| Crystal | System | Method | Remark | Height of the fluorine atom over the uppermost atoms of the pristine surface [angstrom] | F–Ta NN distance [angstrom] | F–Si NN distance [angstrom] | Distance from F to its nearest F neighbor in the adlayer [angstrom] | QTAIM charge of F [e] |
|---|---|---|---|---|---|---|---|---|
| the transition state for diffusion of F into the Si-terminated TaSi2(10-12) surface | the most weakly bound atom of an adsorbed layer of 4.9 F atoms/nm² (5 per cell), with the others left on the surface, between its most stable site up to 2.15 Å deep and that 2.15 to 4.3 Å deep | rev-vdW-DF2 | the saddle leads to a state with a displaced host atom | -2.48 | 2.24 | 2.59 | 5.31 | -0.79 |